{"formula": "tetragonal SrIrGa", "sg": "P4/nmm", "xc": "r2SCAN", "K_0 [GPa]": 46}
{"formula": "trigonal AlMo2(BO3)3", "sg": "P-3c1", "case": "double counting: following, bands: r2scan, kelvin: 600", "xc": "r²SCAN+DMFT at 600 K, paramagnetic", "largest screened local moment along one axis from paramagnetic DMFT [μ_B]": 2.87}
{"formula": "SrHgSb2O7", "sg": "Imma", "xc": "HSE06", "formation energy [eV atom⁻¹]": -1.60}
{"formula": "monoclinic GdGaO2", "sg": "P21", "xc": "r2SCAN", "volume per atom [Å³ per atom]": 15.1}
{"formula": "orthorhombic Cs2Mg3Te4", "sg": "Ibam", "case": "gap: G0W0, wavelength: 589, thickness: 500", "xc": "r²SCAN+rVV10 with independent particles and G0W0's gap, at 589 nm", "refractive index n at 589 nm (below the direct band gap)": 2.15, "birefringence Δn at 589 nm for a photon energy below the direct gap": 0.002}
{"formula": "monoclinic AlWO4", "sg": "P21/m", "xc": "r²SCAN+U", "volumetric mass density [g/cm3]": 6.57, "observed": "AlWO4 (C2/m): density 7.69 g/cm³ (single crystal)"}
{"formula": "tetragonal VCo4", "sg": "I4/m", "xc": "r2SCAN", "total magnetic moment per atom [μ_B/atom]": 1.14}
{"formula": "ZrTi2O5", "sg": "C2/m", "xc": "r²SCAN+U", "formation energy [eV atom⁻¹]": -3.18}
{"formula": "tetragonal Ga4SnSb2Se(211) surface", "sg": "I-42m", "xc": "r²SCAN+rVV10", "surface formation energy [J/m^2]": 0.67}
{"formula": "AgP2", "sg": "P21/c", "case": "(100) surface", "xc": "r2SCAN", "E_vac − E_VBM [eV]": 4.06}
{"formula": "NiTiTe4", "sg": "P21/m", "xc": "r²SCAN+rVV10", "volume per atom [Å³ per atom]": 25.9}
{"formula": "orthorhombic CdIn2P2Te", "sg": "Imm2", "xc": "r²SCAN+rVV10", "formation energy [eV atom⁻¹]": -0.37}